First-principles data

* Hf₆C₅O (space group C2/m): HSEsol theoretical E_gap 0.00 eV
* palladium nickel platinum silicide (Pd₂NiPt₃Si₄) (space group Amm2): r2SCAN meta-GGA ρ_calc 11.65 g/cc, average nearest-neighbor distance ⟨d_NN⟩ 2.454 Å, cell length a 2.982 Å, b 9.645 Å, c-axis length 9.602 Å, mean nearest-neighbour (NN) distance of nickel for a coordination number of 13 2.680 Å
* Ti₃GeN₂ (space group P6₃/mmc), substitutional As on the N site (As_N), 1-in-16 replacement: BEEF-vdW density of states within about 0.4 eV of the Fermi energy 0.504 states/eV per atom
* ordered In₀.₂₅Al₀.₇₅N (space group Pm), substitutional C on the N site (C_N) (site 2 of 8), 1-in-16 replacement: r2SCAN meta-GGA cell length a 7.564 Å, b 3.220 Å, c-axis length 7.679 Å, average of the 4 shortest interatomic distances from the doping site 2.046 Å, volumetric strain based on volume per atom 1.028 %
* Zr3NbC4 (space group Cmmm), B substituting for C (next to 2 Nb and 4 Zr), 4.17% B: r²SCAN+SOC density of states within about 0.4 eV of the Fermi energy 0.211 states/eV per atom
* LiNbFeSn intermetallic (space group F4̄3m), (110) face, slab thickness = 6.5 Å: r2SCAN meta-GGA electron work function 3.46 eV
* ScGeSbTe₄ (space group Cm): MS-B86bl theoretical maximum gap around the Fermi energy 0.325 eV, theoretical energy of the lowest unoccupied state relative to the highest occupied state 0.325 eV
* SrAg₂Zn intermetallic (space group R3m), (112̄0) face, slab thickness = 6.8 Å: HSE06 hybrid DFT (remark: doubtful: it includes the strain energy of another functional's geometry) surface energy σ 0.68 J/m2
* La₈RuIrPt₂ intermetallic (space group P2/m), neutral La vacancy (V_La) (next to 1 Ir and 2 Pt), 24-atom simulation cell: DFT (PBEsol) density of states within about 0.4 eV of the Fermi energy 0.935 states/eV per atom
* Sr₂AuCu intermetallic (space group P2₁/m): r2SCAN meta-GGA atomic volume 28.8 Å³/atom
* CaO2, (001) film, about 14 Å thick: HISS ionization potential (IP) 5.59 eV
* FeNiSnO4 (space group Imma), neutral Ni-on-Sn antisite, 28-atom cell: r2SCAN meta-GGA density of states within about 0.4 eV of the Fermi energy 0.223 states/eV per atom, DOS spin polarization near E_F -99.59 %, max. atomic spin moment m_s 3.737 μB
* MgTiAu₄ intermetallic, thin (010)-oriented layer, t_film ≈ 9 Å, surface ∥ parent {001}_tet, Hg replacing the outermost Au: r2SCAN meta-GGA density of states within about 0.2 eV of the Fermi energy 0.754 states/eV per atom
* CoPtNi₂ intermetallic (space group P4/mmm), substitutional Fe on the Ni site (Fe_Ni), Fe doping level: 6.25%: DFT (PBEsol) density of states within about 0.4 eV of the Fermi energy 1.294 states/eV per atom, DOS spin polarization near E_F -58.93 %, net spin magnetization integrated over the cell 30.94 μB, max. atomic spin moment m_s 2.784 μB
* La₂Cu₃ZnAl₄ intermetallic (space group P4̄m2), neutral Zn antisite on the Cu site (Zn_Cu) (4-fold site), 30-atom cell, chemical potentials of the pure elements: PET-OMat-S (machine-learned potential) E_form -0.29 eV
* (100)-oriented ordered InP₀.₅As₀.₅ surface (space group Pmn2₁), slab thickness = 6.3 Å: HISS theoretical E_gap 1.32 eV